Calculated properties

According to hybrid DFT (HSE06), Li<sub>2</sub>PbMnCl<sub>6</sub> (space group R-3, rhombohedral) has a ρ<sub>calc</sub> of 3.326 g/cm3, an avg. NN distance r<sub>NN</sub> of 2.523 Å, a length of lattice vector a of 6.461 Å, a cell length c of 20.25 Å and a mean nearest-neighbour (NN) distance of lithium for a coordination number of 6 of 2.600 Å.
According to HSE12s, Ge substituting for Si (site 7 of 8) in RuCoNi6Si8 (space group Pm) (1 in 16) has a near-Fermi-level density of states (DOS, window half-width ≈ 0.4 eV) of 0.170 states/eV per atom.
At the PET-MAD-S 1.6 (machine-learned potential) level, ordered Mg<sub>0.2</sub>Hg<sub>0.8</sub>Se<sub>0.2</sub>Te<sub>0.8</sub> (space group Imm2, orthorhombic) shows a polycrystalline shear modulus in the Voigt-Reuss-Hill approximation of 12.58 GPa, an isotropic Young's modulus in the Voigt–Reuss–Hill (VRH) scheme of 34.15 GPa, a Poisson's ratio (Hill) of 0.357, an isotropic aggregate V<sub>P</sub> of 2.853 km s⁻¹, a speed of sound (shear waves, polycrystal) of 1.344 km s⁻¹ and a Debye temperature Θ<sub>D</sub> from the average sound velocity of 139.3 K.
At the DFT (LDA) level, the (100) Ru<sub>2</sub>Co<sub>3</sub> surface (space group C2/m, monoclinic) (7.2 Å thin film) shows a net magnetization of 0.86 μB/atom.
According to DFT (PBEsol), a neutral vacancy on the Sb sublattice (site 2 of 7) in ordered Ga<sub>0.875</sub>Al<sub>0.125</sub>As<sub>0.125</sub>Sb<sub>0.875</sub> (space group R3m, rhombohedral) (48-atom supercell, referenced to the pure elements) (remark: doubtful) has a ΔE<sub>f</sub> of 2.62 eV.
According to r²SCAN+D3(BJ), ordered MoSSe<sub>0.5</sub>Te<sub>0.5</sub> (space group Pm, monoclinic) has a length of lattice vector a of 5.675 Å, a b-axis length of 3.295 Å, a cell length c of 6.905 Å, a ρ<sub>calc</sub> of 6.238 g/cm3, an avg. NN distance r<sub>NN</sub> of 2.471 Å and an angle β between the conventional lattice vectors a and c of 107.5 deg.
At the WC level, a S dopant on an O site (site 1 of 2) in ScGe<sub>2</sub>TaO<sub>8</sub> (space group I-4m2, tetragonal) (1 of 32 replaced) shows a calculated widest gap in the density of states around E<sub>F</sub> of 2.900 eV and a calculated gap between the highest occupied and lowest unoccupied levels of 2.900 eV.
At the DFT (r2SCAN) level, Cd<sub>5</sub>PbS<sub>6</sub> (space group C2/m, monoclinic) shows a calculated E<sub>gap</sub> of 0.84 eV.
According to DFT (LDA), IrAl<sub>3</sub> (space group Cmcm, orthorhombic) has a calculated E<sub>gap</sub> of 0.00 eV.
At the DFT (LDA) level, a (010) film of GaAlN2 (about 8 Å thick, with In for the outermost Ga) shows a valence band maximum below the vacuum level of 4.09 eV.
At the MS-B86bl level, FePd<sub>3</sub>Cu (space group Cmcm, orthorhombic) (remark: doubtful: it includes the strain energy of another functional's geometry) shows a heat of formation of -0.16 eV/atom.
According to r²SCAN+D3(BJ), an atomically thin sheet of GeSbTe<sub>3</sub> (space group R-3, rhombohedral) (N = 2 layers) has a calculated E<sub>gap</sub> of 0.69 eV.
At the r²SCAN+rVV10 level, a Fe dopant on a Ga site in 3R-silver gallium oxide (1 of 13 replaced) shows a total spin magnetic moment of the cell of 5 μB and a maximum site-projected spin moment of 4.052 μB.
At the DFT (r2SCAN) level, a P dopant on a S site in HgGe<sub>2</sub>S<sub>2</sub> (space group R-3m, rhombohedral) (1 of 14 replaced) shows a substitution energy E<sub>sub</sub> of 0.47 eV.
According to r²SCAN+SOC, the (001) surface of Ta8Pt (space group Fmmm) (20.5 Å film) has a vacuum work function of 4.80 eV.
According to DFT (PBEsol), the (100) SrYSe<sub>2</sub>F surface (space group P4/nmm, tetragonal) (8.1 Å thin film) has an electron affinity χ of 3.81 eV.
According to hybrid DFT (HSE06), Ni<sub>4</sub>Au<sub>2</sub>Si<sub>7</sub> (space group C2/m, monoclinic) has a calculated E<sub>gap</sub> of 0.00 eV.
According to hybrid DFT (HSE06), a neutral vacancy on the P sublattice (site 3 of 5) in In<sub>5</sub>AlNP<sub>5</sub> (space group Cm, monoclinic) (24-atom supercell, referenced to the pure elements) (remark: doubtful: it includes the strain energy of another functional's geometry) has a ΔE<sub>f</sub> of 2.75 eV.
At the DFT (r2SCAN) level, a Mg dopant on a Zn site in SrCa<sub>2</sub>Zn<sub>2</sub> (space group P4/mbm, tetragonal) (1 of 12 replaced) shows a near-Fermi-level density of states (DOS, window half-width ≈ 0.4 eV) of 0.736 states/eV per atom.
At the DFT (PBEsol) level, BaCu2P2 (space group P4/nmm) shows a bulk modulus B<sub>0</sub> of 89 GPa.
At the MS2 level, a Zn dopant on a Ga site (site 1 of 2) in ordered Ga<sub>0.4</sub>Al<sub>0.6</sub>P<sub>0.6</sub>Sb<sub>0.4</sub> (space group Cm, monoclinic) (1 of 6 replaced) (remark: doubtful: it includes the strain energy of another functional's geometry) shows a substitution energy E<sub>sub</sub> of 0.65 eV.
According to DFT (PBEsol), ordered Sc<sub>0.2</sub>In<sub>0.6</sub>Ga<sub>0.2</sub>N (space group R3m, rhombohedral) has an effective mass of electrons of 0.10 m_e.
According to hybrid DFT (HSE06), the (100) TlInSe surface (space group C2/m, monoclinic) (21.6 Å thin film) has a calculated E<sub>gap</sub> of 0.00 eV.
According to DFT (r2SCAN), a neutral H interstitial in NaIrPb<sub>2</sub>O<sub>6</sub> (space group R3, rhombohedral) (40-atom supercell) has a near-Fermi-level density of states (DOS, window half-width ≈ 0.4 eV) of 0.364 states/eV per atom.
At the hybrid DFT (HSE06) level, Ba substituting for Sr (site 2 of 2) in Sr4Hf3ZrO12 (space group P-1) (1 in 8) shows a calculated widest gap in the density of states around E<sub>F</sub> of 5.552 eV and a calculated gap between the highest occupied and lowest unoccupied levels of 5.552 eV.
According to DFT (PBEsol), the (001) rock-salt yttrium antimonide surface (space group Fm-3m, cubic) (9.2 Å thin film) has a calculated E<sub>gap</sub> of 0.00 eV.
According to DFT (PBEsol), a neutral Sb-on-Au antisite defect in Au<sub>2</sub>Ga<sub>2</sub>Sb (space group P6<sub>3</sub>/mmc, hexagonal) (30-atom supercell, referenced to the pure elements) has a ΔE<sub>f</sub> of 0.90 eV.
According to hybrid DFT (HSE06), Ti7PtC5 (space group R-3m) (middle pair) (remark: doubtful: it includes the strain energy of another functional's geometry) has a defect–defect interaction energy (negative if attractive) of -0.568 eV.
At the DFT (r2SCAN) level, the (10-10) La<sub>2</sub>Pd<sub>6</sub>Al surface (space group P-3m1, trigonal) (19.8 Å thin film) shows an avg. NN distance r<sub>NN</sub> of 2.582 Å, a distance between the top and bottom atomic planes of the slab of 18.24 Å and a minimum atomic pair distance r<sub>min</sub> of 2.431 Å.
At the hybrid DFT (HSE06) level, the (110) Heusler Rh<sub>2</sub>CuSn surface (4.3 Å thin film) shows a calculated E<sub>gap</sub> of 0.00 eV.
At the DFT (r2SCAN) level, Au substituting for Ag in La2AgCu3Al4 (space group P-4m2) (1 in 4) shows a substitution energy E<sub>sub</sub> of -1.13 eV.
At the MS2 level, F substituting for O in IrO2 (space group Pa-3) (6.25% F) shows a near-Fermi-level density of states (DOS, window half-width ≈ 0.4 eV) of 0.603 states/eV per atom.